DFT results

r²SCAN predicts that tetragonal NbNi3Ga2 (space group P4/mmm) has an Im ε_inter at ħω = 3 eV of 12 and an Im ε_inter at ħω = 5 eV of 11.

r²SCAN predicts that monoclinic Mg8RhAu2 (space group C2/m) has an Im ε_inter at ħω = 3 eV of 7.5 and an Im ε_inter at ħω = 5 eV of 3.2.

r²SCAN predicts that CrFe12Ge3 (space group Pm-3m) has an Im ε_inter at ħω = 3 eV of 13 and an Im ε_inter at ħω = 5 eV of 8.2.

r²SCAN gives hexagonal MoRhP2 (space group P63/mmc) an Im ε_inter at ħω = 0.5 eV of 4.5, an Im ε_inter at ħω = 0.75 eV of 5.6, an Im ε_inter at ħω = 1 eV of 16, an Im ε_inter at ħω = 1.25 eV of 26, an Im ε_inter at ħω = 1.5 eV of 24 and an Im ε_inter at ħω = 2 eV of 19.

r²SCAN gives Ta3P (space group P42/n) an Im ε_inter at ħω = 3 eV of 18 and an Im ε_inter at ħω = 5 eV of 12.

r²SCAN predicts that HfAgIn (space group Pmmn) has an Im ε_inter at ħω = 3 eV of 14 and an Im ε_inter at ħω = 5 eV of 7.1.

r²SCAN predicts that hexagonal Y2Cu2SnSi (space group P-6m2) has an Im ε_inter at ħω = 3 eV of 8.7 and an Im ε_inter at ħω = 5 eV of 10.

r²SCAN gives monoclinic Au7In2Ge2 (space group C2/m) an Im ε_inter at ħω = 3 eV of 9.8 and an Im ε_inter at ħω = 5 eV of 5.0.

r²SCAN predicts that CaNi6B4 (space group P-3m1) has an Im ε_inter at ħω = 0.5 eV of 33, an Im ε_inter at ħω = 0.75 eV of 33, an Im ε_inter at ħω = 1 eV of 31, an Im ε_inter at ħω = 1.25 eV of 27, an Im ε_inter at ħω = 1.5 eV of 21 and an Im ε_inter at ħω = 2 eV of 13.

r²SCAN predicts that tetragonal TiNiAl2 (space group P4/mmm) has an Im ε_inter at ħω = 0.5 eV of 46, an Im ε_inter at ħω = 0.75 eV of 64, an Im ε_inter at ħω = 1 eV of 39, an Im ε_inter at ħω = 1.25 eV of 29, an Im ε_inter at ħω = 1.5 eV of 21 and an Im ε_inter at ħω = 2 eV of 17.

r²SCAN predicts that hexagonal Pt2Ge3 (space group P63/mmc) has an Im ε_inter at ħω = 3 eV of 15 and an Im ε_inter at ħω = 5 eV of 7.7.

r2SCAN+rVV10 gives rhombohedral GaSbTe2 (space group R-3m) an Im ε_inter at ħω = 3 eV of 9.8 and an Im ε_inter at ħω = 5 eV of 1.7.

r²SCAN predicts that tetragonal La2Pd3ZnSn4 (space group P-4m2) has an Im ε_inter at ħω = 3 eV of 11 and an Im ε_inter at ħω = 5 eV of 8.0.

r²SCAN gives orthorhombic Ag5Ge (space group Cmmm) an Im ε_inter at ħω = 3 eV of 5.9 and an Im ε_inter at ħω = 5 eV of 4.4.

r²SCAN predicts that monoclinic Sr2RhGa2 (space group C2/m) has an Im ε_inter at ħω = 3 eV of 6.5 and an Im ε_inter at ħω = 5 eV of 2.8.

r²SCAN gives BaAuSn2 (space group Cmcm) an Im ε_inter at ħω = 3 eV of 19 and an Im ε_inter at ħω = 5 eV of 4.8.

r²SCAN predicts that hexagonal AcAgHg (space group P-6m2) has an Im ε_inter at ħω = 3 eV of 6.5 and an Im ε_inter at ħω = 5 eV of 4.1.

r²SCAN gives tetragonal AgAu14Sn (space group P4/mmm) an Im ε_inter at ħω = 3 eV of 9.1 and an Im ε_inter at ħω = 5 eV of 4.6.

r²SCAN gives orthorhombic CaYGa6 (space group Pmm2) an Im ε_inter at ħω = 3 eV of 17 and an Im ε_inter at ħω = 5 eV of 6.1.

r²SCAN predicts that monoclinic Pd2Au3Sn2 (space group C2/m) has an Im ε_inter at ħω = 3 eV of 11 and an Im ε_inter at ħω = 5 eV of 6.5.

r²SCAN predicts that tetragonal SrCo4Si6 (space group I-42m) has an Im ε_inter at ħω = 0.5 eV of 31, an Im ε_inter at ħω = 0.75 eV of 11, an Im ε_inter at ħω = 1 eV of 6.2, an Im ε_inter at ħω = 1.25 eV of 7.8, an Im ε_inter at ħω = 1.5 eV of 10 and an Im ε_inter at ħω = 2 eV of 18.

r²SCAN gives Hf4Rh3Cu (space group I4/mmm) an Im ε_inter at ħω = 3 eV of 7.9 and an Im ε_inter at ħω = 5 eV of 13.

r²SCAN gives Sc3HfGeSi7 (space group Pmm2) an Im ε_inter at ħω = 0.5 eV of 51, an Im ε_inter at ħω = 0.75 eV of 36, an Im ε_inter at ħω = 1 eV of 26, an Im ε_inter at ħω = 1.25 eV of 24, an Im ε_inter at ħω = 1.5 eV of 24 and an Im ε_inter at ħω = 2 eV of 22.

r²SCAN gives LaAlGe (space group I41md) an Im ε_inter at ħω = 0.5 eV of 84, an Im ε_inter at ħω = 0.75 eV of 45, an Im ε_inter at ħω = 1 eV of 30, an Im ε_inter at ħω = 1.25 eV of 29, an Im ε_inter at ħω = 1.5 eV of 23 and an Im ε_inter at ħω = 2 eV of 14.

r²SCAN gives Ti2VAg (space group P4/mmm) an Im ε_inter at ħω = 3 eV of 18 and an Im ε_inter at ħω = 5 eV of 5.3.

r²SCAN gives L10 PdZn an Im ε_inter at ħω = 3 eV of 9.3 and an Im ε_inter at ħω = 5 eV of 6.6.

r²SCAN gives orthorhombic La6ZnAl5 (space group Cmmm) an Im ε_inter at ħω = 0.5 eV of 12, an Im ε_inter at ħω = 0.75 eV of 15, an Im ε_inter at ħω = 1 eV of 31, an Im ε_inter at ħω = 1.25 eV of 48, an Im ε_inter at ħω = 1.5 eV of 41 and an Im ε_inter at ħω = 2 eV of 22.

r²SCAN gives hexagonal Mg3Pd2AgIn3 (space group P-62m) an Im ε_inter at ħω = 3 eV of 12 and an Im ε_inter at ħω = 5 eV of 3.6.

r²SCAN predicts that cubic Sc2NiPd (space group Fm-3m) has an Im ε_inter at ħω = 3 eV of 8.4 and an Im ε_inter at ħω = 5 eV of 12.

r²SCAN gives La2IrInC (space group P4/mmm) an Im ε_inter at ħω = 0.5 eV of 59, an Im ε_inter at ħω = 0.75 eV of 35, an Im ε_inter at ħω = 1 eV of 24, an Im ε_inter at ħω = 1.25 eV of 20, an Im ε_inter at ħω = 1.5 eV of 22 and an Im ε_inter at ħω = 2 eV of 15.

r²SCAN gives orthorhombic Nb14MoRu (space group Cmmm) an Im ε_inter at ħω = 3 eV of 20 and an Im ε_inter at ħω = 5 eV of 19.

r²SCAN gives CePt3B (space group P4mm) an Im ε_inter at ħω = 3 eV of 17 and an Im ε_inter at ħω = 5 eV of 8.1.